Al1 As4 Ga2 In1 (R3m, No. 160), V$_{\mathrm{As}}^{0}$ center (next to 4 Ga), calculated in a cell of 32 atoms by PBE+D3(BJ) -> computed energy gap between occupied and unoccupied states 0.000 eV
gallium antimonide, Ge$_{\mathrm{Sb}}$ center, with 25% germanium by WC -> computed energy gap between occupied and unoccupied states 0.000 eV
BiSb3Se3Te3 (Cm) by HSE06@PBE (remark: doubtful: the step to a band edge, which was taken from another method's bands, may not hold here) -> computed energy gap between occupied and unoccupied states 0.000 eV
Al6 As1 Sb5 (Pm, No. 6), V$_{\mathrm{Sb}}^{0}$ center (site 2 of 5), calculated in a cell of 24 atoms by DFT-HSE06 -> computed energy gap between occupied and unoccupied states 0.000 eV
tsumoite (bismuth monotelluride), Se$_{\mathrm{Te}}$ center (site 2 of 3), with 16.7% selenium by PBE+D3(BJ) -> computed energy gap between occupied and unoccupied states 0.149 eV
As3 Nb4 P1 (C2, No. 5), Mo$_{\mathrm{Nb}}$ center (site 1 of 3), substitution level 1/16 by optB88-vdW -> computed energy gap between occupied and unoccupied states 0.000 eV
Ga3 In1 Se2 Te2 (P3m1, No. 156), Hg$_{\mathrm{Ga}}$ center (site 2 of 3), substitution level 1/12 by PBE+D3(BJ) (remark: doubtful: the moment doesn't fit the electron count, so bands are partly filled on this k-mesh) -> computed energy gap between occupied and unoccupied states 0.000 eV
Mo4 S4 Se1 Te3 (P3m1, No. 156), vanadium at the Mo position (next to 6 S), with 8.33% vanadium by PBE+D3(BJ) -> computed energy gap between occupied and unoccupied states 0.000 eV